First-principles data

According to PET-OMAD-S (machine-learned potential), Zn8InGa3Mg4 intermetallic (space group P-1, #2) (remark: doubtful) has an energy of mixing from Zn2GaMg and Zn2InMg in the C2/m structure of 4.099 meV/atom.
According to N12, Zn4InGaMg2 intermetallic (space group P-1, #2) (remark: doubtful: it includes the strain energy of another functional's geometry) has an energy of mixing from Zn2GaMg and Zn2InMg in the C2/m structure of 9.211 meV/atom.